First-principles data

Within TASK, V$_2$TaNb$_2$C$_5$ (No. 12) is found to have a DOS within ~0.4 eV of E$_F$ of 0.370 states/eV per atom.
Within HSE06, Cd$_2$HgTe$_3$ (No. 31) is found to have a lattice parameter a of 4.648 Å, a unit-cell parameter b of 13.93 Å, a c-axis lattice parameter of 6.553 Å, a crystallographic density D$_x$ of 6.328 g/cm3, a mean nearest-neighbor separation of 2.841 Å and a minimum interatomic distance of 2.840 Å.
The (110) surface of Ti$_3$Pt$_5$ (No. 123) (thickness t = 9.3 Å) was studied in HSE06, where its calculated band gap E$_g$ equals 0.00 eV.
Within r2SCAN, a slab model of the (100) surface of FePtNi (≈8-Å-thick layer, indices in the ordered crystal's lattice basis) is found to have a total magnetic moment per atom of 1.42 μ_B/atom.
A chlorine dopant on a sulfur site (site 2 of 8) in ZrTi$_2$SnS$_8$ (No. 156) (1 out of 24) was studied in r2SCAN+D3(BJ) (remark: doubtful: the moment doesn't fit the electron count, so bands are partly filled on this k-mesh), where its calculated largest spacing between adjacent energy levels near the Fermi level equals 0.244 eV and its calculated gap between the highest occupied and lowest unoccupied levels equals 0.000 eV.
Within r2SCAN, the (100) surface of Ag$_4$Cu (No. 129) (thickness t = 7.1 Å) is found to have a specific surface energy of 1.14 J m⁻².
A copper dopant on a palladium site in HfZr$_2$Pd (No. 123) (1 out of 8) was studied in PBEsol, where its DOS within ~0.4 eV of E$_F$ equals 0.877 states/eV per atom.
Within PBEsol, the (110) surface of TiMnAl2 (P4/mmm) (3.9 Å film) is found to have a vacuum work function of 4.29 eV.
Pd$_3$CuIn$_2$ (No. 123) was studied in mBEEF, where its DOS within ~0.2 eV of E$_F$ equals 0.373 states/eV per atom.
Within r2SCAN, a zinc dopant on a mercury site in ordered Cd$_{0.5}$Hg$_{0.5}$Se$_{0.25}$Te$_{0.75}$ (No. 115) (1 out of 8) is found to have a lattice parameter a of 4.557 Å, a c-axis lattice parameter of 12.79 Å, an average bond length at the dopant site (4 nearest neighbors) of 2.668 Å and a lattice volume change on a per-atom basis of -1.378 %.
Within PET-OMat-S (machine-learned potential), HfCo$_4$As$_2$ (No. 136) is found to have an elastic stiffness constant C$_{44}$ of 86.66 GPa, a Poisson's ratio (Voigt–Reuss–Hill average) of 0.314, a polycrystalline P-wave velocity of 5.196 km/s, a shear sound speed (polycrystalline) of 2.704 km/s and a θ$_D$ from the mean sound velocity of 382.2 K.
The (010) surface of LuSeO$_3$F (No. 11) (thickness t = 13.8 Å) was studied in r2SCAN+D4, where its E$_{vac}$ − E$_{VBM}$ equals 6.98 eV.
A gallium dopant on a germanium site in Ag$_2$GeS$_3$ (No. 36) (1 out of 6) was studied in PBEsol, where its energy of substitution equals -0.45 eV.
Within r2SCAN, a slab model of the (101) surface of Ti$_2$Pd (≈12-Å-thick layer) is found to have a vacuum work function of 3.25 eV.
The (001) surface of RhCo (No. 141) (thickness t = 12.9 Å) was studied in HSE06, where its DOS within ~0.2 eV of E$_F$ equals 0.477 states/eV per atom, its spin polarization around the Fermi energy equals -57.20 % and its maximum local spin moment equals 2.281 μ_B.
Within HSE06, ordered CaPb$_2$TeSe$_{1.5}$S$_{0.5}$ (No. 47) is found to have a crystallographic density D$_x$ of 6.619 g/cm3, a mean nearest-neighbor separation of 3.045 Å, a lattice parameter a of 4.358 Å, a unit-cell parameter b of 6.260 Å, a c-axis lattice parameter of 13.18 Å and an average distance from Te to its 6 nearest neighbors of 3.158 Å.
Zr$_5$S$_4$ (No. 87) was studied in PBEsol, where its mean atomic volume equals 19.9 Å^3/atom.
Within PBEsol, Mg$_6$S$_5$Se (No. 12) is found to have a lowest zone-center optical phonon frequency (negative if imaginary) of 127.7 1/cm.
A neutral Fe-on-Ni antisite (next to 4 B, 1 Fe and 10 Ni) in FeNi3B2 (C2) (36-atom cell, from the pure elements) was studied in vdW-DF-cx (remark: doubtful: it includes the strain energy of another functional's geometry), where its defect formation enthalpy ΔH$_f$ equals 0.24 eV.
Within PBEsol, La$_3$Y$_5$Ge$_3$Se$_5$ (No. 8) is found to have a ΔH$_f$ of -1.57 eV atom⁻¹.
ordered CuFeCoSn$_{1.5}$Ge$_{0.5}$ (No. 25) was studied in PBEsol, where its DOS within ~0.4 eV of E$_F$ equals 0.805 states/eV per atom, its spin polarization around the Fermi energy equals -17.97 %, its VRH shear modulus G equals 72.13 GPa, its polycrystalline Young's modulus (Hill) equals 184.5 GPa, its highest zone-center phonon frequency of the computed cell equals 301.8 1/cm and its maximum local spin moment equals 1.469 μ_B.
Within LDA, the (100) surface of Cu$_2$AlBS$_4$ (No. 82) (thickness t = 5.1 Å) (remark: doubtful: the cells may differ in a second way, such as a distortion that only some of them made, so their differences needn't come from the stated change) is found to have an E$_{vac}$ − E$_{VBM}$ of 5.55 eV.
Within HSE06, the (110) surface of Ba3ZnN2O (P4/mmm) (8.6 Å film) is found to have a specific surface energy of 0.36 J m⁻².
V$_5$CrPd$_2$ (No. 115) was studied in SevenNet-0 (machine-learned potential), where its bulk modulus B$_0$ equals 199 GPa.